Calculated properties

[r2SCAN] Al₂Ag₂SSe₃ (C2, #5), under uniaxial strain of +1.2% in the [100] direction: longest S–neighbour distance in the first coordination sphere = 2.545 Å, mean lateral strain ε_lat = -0.453 %
[r2SCAN] Ca₂MgNBi (P4/mmm, #123): unit-cell edge length a = 4.948 Å, cell length c = 4.349 Å, calculated density = 5.107 g cm⁻³, avg. NN distance rNN = 2.518 Å
[TASK] PtK₂S₂ (Immm, #71): calculated smallest direct gap = 2.460 eV
[LDA (VWN)] GaCu₄Sc (Cmmm, #65): density of states N(E) averaged over approximately EF ± 0.2 eV = 0.522 states/eV per atom
[PBEsol] CdIr₅ (P4/mmm, #123) (remark: without LO-TO splitting): highest phonon wavenumber at q = 0 (without LO–TO splitting) = 200 cm⁻¹
[HSE06] W₂RuC₂N (Amm2, #38): cell volume per atom = 10.0 Å3/atom
[r2SCAN+SOC] YAcRb₂Te₂S₂ (P2/m, #10): calculated energy gap = 2.03 eV
[HSE06] RhIrW₂ (P4/mmm, #123): density of states N(E) averaged over approximately EF ± 0.2 eV = 0.307 states/eV per atom, mean magnitude of the group velocity on the Fermi surface = 10.20 10⁵ m/s